Calculated properties

[HSE06 ΔSCF on r²SCAN+rVV10 geometries] amorphous HfO₂ with a surface OH density of 6.7 nm⁻², Si atom (bonded to H and 3 C) of intact adsorbed SiHMe3, coverage 0.84 × 10¹⁴ cm⁻² (remark: its lab check passed, but had no case like this; one small patch, and a learned potential made the glass): core-level Si 2p3/2 binding energy (from the vacuum level of the adsorbate-free surface, calibrated to one measured line) = 105.45 eV
[PBE0-D3(BJ)//ωB97X-D3(BJ)] the reactant complex of the gas-phase abstraction MoOCl3 + CH3 → MoOCl2 + CH3Cl, triplet (remark: not checked against measurements): enthalpy at 298 K relative to the separated reactants = -38.7 kJ/mol
[PBEsol (partly with r²SCAN force constants) + T-matrix and Boltzmann transport] periclase (MgO), substitutional Nb impurity at the Mg site, charge state +3, free-carrier scattering neglected, defect concentration 1 × 10²⁰ cm⁻³ (remark: the same calculation in r2SCAN missed its lab check on dopants that give free carriers; the defect's scattering is probably a little low): mean phonon-defect scattering rate (2 THz) = 1.6 ns⁻¹, mean phonon-defect scattering rate (3 THz) = 11 ns⁻¹, mean phonon-defect scattering rate (4 THz) = 100 ns⁻¹, mean phonon-defect scattering rate (6 THz) = 160 ns⁻¹, mean phonon-defect scattering rate (8 THz) = 170 ns⁻¹, mean phonon-defect scattering rate (12 THz) = 240 ns⁻¹
[ωB97M-V//ωB97X-D3(BJ)] the gas-phase dissociative ionization e⁻ + Nb(O)Me3 → NbMe3⁺ + O + 2 e⁻ (remark: not checked against measurements): thermochemical threshold energy at 0 K = 14.36 eV
[LAK] interstitial H in a stack of amorphous HfO₂ between W(110) electrodes with 6.2 more O per nm², interface 1, 7.9 Å from the electrode's outer plane, in the amorphous HfO₂ film, 8.8×10¹³ /cm² (remark: one site in one model; includes a wider rearrangement of the stack; only one void was searched; not checked against measurements): formation energy at the electrode's Fermi level (against H2 molecules) = -0.36 eV
[r²SCAN+rVV10] scandium-doped wurtzite AlN (16.7% of cation sites), (0001) film, +1% biaxial strain, one Al₄₀Sc₈N₄₈ SQS, lowest-barrier unconstrained switching path found, 48 f.u.: volume per cation site (at the transition state) = 22.38 Å³, c/a ratio (at the transition state) = 1.560, computed band gap (at the transition state) = 3.85 eV
[r2SCAN] gallium interstitial in amorphous InGaZnO₄, net charge +3, mean of the cells (remark: a learned potential made the glass): Bader charge of Ga (at the transition state of migration) = 1.90 e, net spin moment (at the transition state of migration) = 0 μB, distance from Ga to its nearest atom (at the transition state of migration) = 1.81 Å, strain energy of the glass (at the transition state of migration) = 6.26 eV
[r²SCAN+rVV10//rev-vdW-DF2] Ru adatom on P/Ru(0001) at a precoverage of 5.9 P per nm², slab cell with a surface area of 1.02 nm² (remark: the same calculation in rev-vdW-DF2 missed its lab check on clean surfaces; the surface itself rearranges): formation energy (against Ru(s)) = 0.30 eV, change in adsorption energy from the clean surface (positive if weaker) = -1.07 eV
[PBEsol] RP-phase Sr₃Ti₂O₇ co-doped with 1 K at the Sr site and 1 Ta at the Ti site per 2 f.u., lowest arrangement found, stress-free, space group Amm2, the ideal Ruddlesden-Popper cell's axes a ≤ b (remark: not checked against measurements; its symmetry isn't settled): lattice constant a = 3.913 Å, lattice constant b = 3.913 Å, lattice constant c = 20.460 Å, volume per formula unit = 156.64 Å³, mean bond angle at the anions that join octahedra = 176.4 degrees
[harmonic transition-state theory on rev-vdW-DF2] decomposition of chemisorbed or physisorbed AlClI to surface-bound AlCl and I on Al/Rh-terminated RhAl(110) (remark: this method missed its lab check on barriers; DFT didn't follow the whole path): log10 of the backward rate constant in s⁻¹ (300 °C, per site at unit coverages) = 6.4
[PBEsol on HSE06 geometries] amorphous Al₂O₃ on the (-201) surface of β-Ga₂O₃, mean line of the regular O atoms inside the β-Ga2O3 in a stack (remark: one small model of the interface; the glass has partly ordered): standard deviation over atoms of the initial-state O 1s shift = 0.21 eV
[r²SCAN+rVV10] shorted capacitor of wurtzite Al0.67Sc0.33N (0001) on Ti-ended TiN(111) and under Al(111), 8 cation planes thick, ordered alloy with zigzag chains of the rarer cation, rock-salt TiN and fcc Al strained to fit the film, abrupt single-domain model (remark: not checked against measurements): lower principal strain of the bottom electrode to fit the film (positive if tensile) = -5.6 %, higher principal strain of the bottom electrode to fit the film (positive if tensile) = -5.1 %, lower principal strain of the top electrode to fit the film (positive if tensile) = 0.0 %, higher principal strain of the top electrode to fit the film (positive if tensile) = 0.5 %
[r2SCAN] non-crystalline In–Ga–Zn oxide with [In]:[Ga]:[Zn] = 10:1:1, O atom (bonded to 4 In; 3.72 Å from the defect) at interstitial H (charge -1; as H on metal; nearest metals In at 1.9 Å, In at 2.0 Å, Ga at 2.8 Å, Ga at 3.0 Å and In at 3.1 Å) (remark: such values missed their lab check; a learned potential made the glass; usually not the lowest form at this charge): quadrupole coupling C_Q of ¹⁷O = -3.01 MHz, field-gradient asymmetry η = 0.71
[RPBE//rev-vdW-DF2] AlH₃F* → AlH₃* + F* on the Al-terminated RuAl(100) surface: activation barrier from the adsorbed reactant = 0.79 eV
[r2SCAN] non-crystalline In–Ga–Zn oxide with [In]:[Ga]:[Zn] = 1:2:1, O atom (bonded to 2 In and 1 Ga; 3.99 Å from the defect) at an O vacancy (charge 0; the missing O was bonded to 1 In and 2 Ga; nearest metals In at 1.6 Å, Ga at 1.7 Å, Ga at 2.9 Å, In at 3.1 Å and Zn at 3.4 Å) (remark: not checked against measurements; a learned potential made the glass; includes a lasting rearrangement of the glass; with the core hole its sign may differ): initial-state O 1s binding-energy shift (relative to its element's mean in the defect-free film) = -0.53 eV, initial-state O 1s binding-energy shift (relative to the same atom without the defect) = -0.15 eV
[r²SCAN+rVV10] BCl3 adsorbed on bare β-Mo2N(001), coverage 0.69 per nm², intact (remark: the surface is metastable, as it has a lower form; at best metastable, as a reacted form is lower in r2SCAN+rVV10): shortest bond from adsorbate Cl to surface Mo = 2.54 Å, shortest bond from adsorbate B to surface Mo = 2.24 Å, largest change in B-Cl bond length on adsorption = 0.174 Å
[r²SCAN+rVV10] a shorted capacitor of polar (Pca21) Hf0.5Zr0.5O2 (001) between Rh(111) electrodes, 8 cation planes thick, ordered alloy, fcc Rh strained to fit the film, abrupt single-domain model, polarization counted from cubic fluorite, at the interface that the polarization points away from (remark: not checked against measurements; the electrode is strained by up to 5.4%): areal density of contacts from the film's Hf to the electrode's Rh = 11.4 per nm², shortest length of contacts from the film's Hf to the electrode's Rh = 3.03 Å, mean length of contacts from the film's Hf to the electrode's Rh = 3.45 Å
[B2GP-PLYP-D3(BJ)//ωB97X-D3(BJ)] gaseous SnCl3(NHMe), name: trichloro(methylamido)tin (remark: not checked against measurements; the ion is at best metastable): adiabatic ionization energy = 8.86 eV
[r²SCAN+rVV10] Hf₀.₅Zr₀.₅O₂ (Pca2₁) doped with Ge at 3.12% of the cation sublattice, zero pressure, single Zr₁₆Hf₁₅GeO₆₄ SQS realization, uniform (no nucleation or domain walls) switching through the tetragonal phase (remark: not checked against measurements): switching barrier = 37.5 meV per formula unit, energy of the reversed state relative to the start, with the dopants left in place = -0.2 meV per formula unit, spontaneous polarization (half the charge switched along c) = 49.7 μC/cm²
[B2GP-PLYP-D3(BJ)//ωB97X-D3(BJ)] the gas-phase dissociative ionization e⁻ + WCl2Br2 → WClBr2⁺ + Cl + 2 e⁻ (remark: not checked against measurements; a ground state's spin is unsure): thermochemical threshold energy at 0 K = 11.89 eV
[rev-vdW-DF2] H* on Cu(111), lowest-energy site at a coverage of 2.0 H/nm²: height of H above the clean surface's top atoms = 0.99 Å, distance from H to the nearest Cu = 1.74 Å, Bader charge of H = -0.25 e
[r²SCAN+rVV10] substitutional Zn on the Ge site in a freestanding puckered GeS monolayer (remark: a lower bound, as the guest's own compounds aren't counted; not checked against measurements): formation energy when neutral (Ge-rich, with Zn from hcp Zn) = -0.64 eV, formation energy when neutral (S-rich, with Zn from hcp Zn) = -0.96 eV
[ωB97M-V/SMD//B3LYP-D4 with no outer waters] [Bi(C₆H₅O₇)(H₂O)₄] (solvent: water), distorted capped trigonal prismatic, singlet, ligand bound by 1 alcohol O and 2 carboxyl O, protonated at carboxyl O; ligand, in any protonation state: citrate: Wiberg bond order from Bi to the ligand's alcohol O = 0.53, Wiberg bond order from Bi to the ligand's carboxyl O = 0.37, lowest Wiberg bond order from Bi to water = 0.15, highest Wiberg bond order from Bi to water = 0.18
[HSE06 on r²SCAN+rVV10 geometries] 4H-type CdTiO₃, stress-free, space group Cc (remark: not checked against measurements; the 4H hexagonal cell's phonons weren't tested): computed band gap = 3.62 eV